Task: estimate the DFT (r2SCAN) result for beta-MnB(1 0 2).
Answer: surface energy 2.91 J/m²

Q: What does r2SCAN+U give for orthorhombic NaFe4In2SbO12(1 0 3) [Pmna, no. 53] (remark: may be polar)?
A: The surface energy is 1.28 J/m².